Calculated properties

Compound; Case; Method; Remark; Result
t-Hf₀.₅Zr₀.₅O₂ (112) slab in vacuum (P42/nmc, 8 cation layers); indexed on a 3.6 × 3.6 × 5.2 Å cell, Hf and Zr in alternate planes, with 3 HCl taken up on each face per 37 Å² cell; PBEsol on r2SCAN+rVV10 geometries; "not checked against measurements; it may have no barrier to the lower form; only metastable"; "surface energy per unit area (mean of both faces, relative to the crystal and free HCl at 0 K) -0.37 J m⁻²; formation energy relative to monoclinic P21/c bulk and gas-phase HCl at 0 K 0.3 meV per cation"
vacuum-separated HfO₂ (010) slab containing 6 cation planes and constructed from the antipolar orthorhombic structure (space group Pbca); indexed on a 10.0 × 5.2 × 5.0 Å cell, bare; r2SCAN on r2SCAN+rVV10 geometries; "not checked against measurements; it may have no barrier to the lower form; only metastable"; "surface energy per unit area (mean of both faces) 1.95 J m⁻²; E_rel (reference: bulk monoclinic P21/c) 554.8 meV per cation; vacuum-level difference ΔE_vac between the two sides (absolute value) 0.00 eV"
free-standing 7-cation-layer film of hexagonal P-3m1 La₂O₃ with (11-20) faces; indexed on a 3.9 × 3.9 × 6.1 Å cell, bare; r2SCAN+rVV10; not checked against measurements; "surface energy per unit area (mean of both faces) 1.31 J m⁻²; energy relative to bulk hexagonal (P-3m1) phase 484.8 meV per cation; vacuum-level difference ΔE_vac between the two sides (absolute value) 0.01 eV"